First-principles data

Q: What does PBE give for Mn$_{4}$Pt$_{3}$Si (C2)?
A: The lattice constant a is 11.59 Å, the lattice constant b is 7.019 Å, the lattice constant c is 6.883 Å and the β of the conventional cell is 122.3 °.

Q: What does optB88-vdW give for ScAlO3 (R32) (+2.4% uniaxial strain along [0001], other dimensions held) (remark: doubtful)?
A: The hole mass (harmonic mean over directions) is 1.293 m_e.

Task: estimate the HSE06@PBE result for Sn$_{2}$S$_{3}$Se (Ima2).
Answer: theoretical smallest direct gap 1.528 eV

Q: What does PBE give for Au$_{2}$AsPO$_{8}$ (C2) ((001) biaxial strain, ε = +1%)?
A: The volume is 16 Å³/atom.

Task: estimate the PBEsol result for AsCoO3 (P4mm) (at 5 GPa).
Answer: density of states within about 0.2 eV of the Fermi level 0.435 states/eV per atom

Q: What does PBE+D3(BJ) give for AuAlI$_{4}$ (R$\bar{3}$m) (at 1 GPa)?
A: The density of states within about 0.2 eV of the Fermi level is 0.805 states/eV per atom.

Q: What does SevenNet-l3i5 (machine-learned potential) give for tetragonal CaTiO$_{3}$ (I4/mcm) (under biaxial strain of +2.4% in the (001) plane, other dimensions fixed)?
A: The energy relative to the unstrained cell is 14.33 meV/atom and the mean in-plane stress, positive in tension is 7.971 GPa.

Task: estimate the r2SCAN result for MoTiK2O6 (P4/mmm, #123) (external pressure of 15 GPa).
Answer: density of states within about 0.2 eV of the Fermi level 0.088 states/eV per atom

Task: estimate the PBE result for InGaAlP3 (Cm) (-4.5% uniaxial strain along [010]).
Answer: longest distance from P to its first shell of neighbours 2.570 Å and mean transverse strain 1.066 %

Q: What does MACE-MPA-0+D3(BJ) (machine-learned potential) give for GaB5N4P2 (Amm2) (at 1 GPa) (remark: doubtful: it relaxed to a cell whose proportions differ from the given one's by over 8%)?
A: The volume is 12 Å³/atom.

Task: estimate the r2SCAN result for cubic perovskite CaSnO3 (Pm-3m) (remark: without LO-TO splitting).
Answer: highest zone-center phonon 758 cm-1

Task: estimate the PBEsol result for In$_{2}$CO (R$\bar{3}$m).
Answer: lowest optical phonon at the zone centre (negative if imaginary) -69.11 cm⁻¹